Calculated properties

| compound | system | theory | remark | result |
|---|---|---|---|---|
| a-Al2O3 (7.2 OH/nm²) | C atom (in C2H6In; bonded to 3 H and In; one of 2 alike) of reacted InMe3 (split into C2H6In (on O) and CH3 (on Al)), coverage 0.90 per nm² | PBEsol ΔSCF on r2SCAN+rVV10 geometries | not checked against measurements; one small patch, and a learned potential made the glass; the surface is metastable, as it has a lower form; other products may be lower | core-level C 1s binding-energy shift (relative to C bonded to 3 H and In in gaseous InMe3) -0.87 eV |
| clean (-111)-oriented monoclinic HfO2 surface | C atom (in C6H16NSi; bonded to 3 H and C; one of 4 alike) of reacted SiH3(NiPr2) (split into C6H16NSi (on O) and H (on Hf)), coverage 0.76 per nm² | r2SCAN ΔSCF on r2SCAN+rVV10 geometries | not checked against measurements; other products may be lower | core-level C 1s binding-energy shift (relative to C bonded to 3 H and C in gaseous SiH3(NiPr2)) -0.16 eV; initial-state part of the C 1s shift (relative to C bonded to 3 H and C in gaseous SiH3(NiPr2)) 0.85 eV; final-state (screening) part of the C 1s shift (relative to C bonded to 3 H and C in gaseous SiH3(NiPr2)) -1.01 eV |
| H/Ru(0001) (1 ML, fcc hollow) | C atom (in CH4, which has no bond to the surface; bonded to 4 H) of reacted AlMe2(OiPr) (split into C4H10AlO (on Ru) and CH4 (with H from the slab, with no bond to the surface)), coverage 0.99 per nm² | r2SCAN ΔSCF on r2SCAN+rVV10 geometries | not checked against measurements; other products may be lower; the hole is probably overscreened in this small cell | core-level C 1s binding-energy shift (relative to C bonded to 3 H and Al in gaseous AlMe2(OiPr), after adding the adsorbate-free surface's work function) 0.03 eV; final-state (screening) part of the C 1s shift (relative to C bonded to 3 H and Al in gaseous AlMe2(OiPr), after adding the adsorbate-free surface's work function) -0.88 eV |
| hydroxylated α-quartz SiO2(0001) (9.7 geminal OH/nm²) | C atom (in C12H33HfN4; bonded to 3 H and C; C-C 1.53 Å; one of 3 alike) of reacted Hf(NEtMe)4 (turned into C12H33HfN4 (with H from the slab, on O)), coverage 0.70 per nm² | HSE06 ΔSCF on r2SCAN+rVV10 geometries | not checked against measurements; other products may be lower | core-level C 1s binding-energy shift (relative to C bonded to 3 H and C in gaseous Hf(NEtMe)4) -0.07 eV |
| Si(100)-(2×1), with one H on each dimer atom | C atom (in C3H7O; bonded to 3 H and C; one of 2 alike) of reacted acetone (turned into C3H7O (with H from the slab, on Si)), coverage 0.85 per nm² | r2SCAN ΔSCF on r2SCAN+rVV10 geometries | not checked against measurements; other products may be lower | core-level C 1s binding-energy shift (relative to C bonded to 3 H and C in gaseous acetone) -1.65 eV; initial-state part of the C 1s shift (relative to C bonded to 3 H and C in gaseous acetone) -0.24 eV; final-state (screening) part of the C 1s shift (relative to C bonded to 3 H and C in gaseous acetone) -1.41 eV |
| O-covered Mo(110) (0.50 ML, threefold sites, 2×1) | C atom (bonded to O and Ru) of intact adsorbed tricarbonyl(2,3-dimethylbutadiene)ruthenium, coverage 0.89 per nm² | PBEsol ΔSCF on r2SCAN+rVV10 geometries | not checked against measurements; at best metastable, as a reacted form is lower | core-level C 1s binding-energy shift (relative to C bonded to O and Ru in gaseous Ru(dmbd)(CO)3, after adding the adsorbate-free surface's work function) -1.31 eV |
| pristine Co(0001) | C atom (in CH3; bonded to 3 H, and to 3 Co of the surface; one of 2 alike) of reacted AlMe3 (split into CH3Al (on Co) and 2 × CH3 (on Co)), coverage 1.19 per nm² | PBEsol ΔSCF on r2SCAN+rVV10 geometries | not checked against measurements; other products may be lower | core-level C 1s binding-energy shift (relative to C bonded to 3 H and Al in gaseous AlMe3, after adding the adsorbate-free surface's work function) -0.43 eV |
| clean (-111)-oriented monoclinic ZrO2 surface | C atom (in C2H6N; bonded to 3 H and N; C-N 1.44 Å) of reacted Zr(NMe2)4 (split into C6H18N3Zr (on O and Zr) and C2H6N (on Zr)), coverage 0.75 per nm² | PBEsol ΔSCF on r2SCAN+rVV10 geometries | not checked against measurements; other products may be lower | core-level C 1s binding-energy shift (relative to C bonded to 3 H and N in gaseous Zr(NMe2)4) -0.73 eV |